Calculated properties

| Compound | Symmetry | Case | Method | Result |
|---|---|---|---|---|
| InGaO3 | Cm | -1.2% uniaxial strain along [010] | GGA-PBE | effective mass of electrons 0.18 m₀ |
| L12 PtAu3 | Pm-3m | +0.5% uniaxial strain along [111] | r2SCAN meta-GGA | length of lattice vector a 4.079 Å; ρ 19.24 g/cm³; average nearest-neighbor distance 2.877 Å; shortest Pt–neighbor distance in the first coordination shell 2.877 Å; longest Pt bond length in the first coordination shell 2.891 Å; average transverse strain -0.201 % |
| tetragonal Cu₂Ir | I4/mmm | - | GGA-PBEsol | average volume per atom 12 Å^3/atom |
| trigonal Zn₂MgS₃ | P3m1 | - | GGA-PBEsol | lowest zone-center optical phonon frequency (negative if imaginary) 55.47 cm⁻¹; average high-frequency dielectric constant 5.374; zero-frequency electronic refractive index (directional average) 2.318; Δn (ne − no) -0.037 |
| AuCrO2 | C2/m | - | rSCAN | calculated band gap 1.2 eV |
| tetragonal SnGeO₄ | I4₁md | - | revPBE+D3 | average volume per atom 11 Å^3/atom |
| Cu3In2AlO6 | C2/m | - | DFT-LDA | average volume per atom 12 Å^3/atom |
| wurtzite GaSb | - | - | PET-OMat-S (machine-learned potential) | lowest zone-center optical phonon frequency (negative if imaginary) 39.84 cm⁻¹ |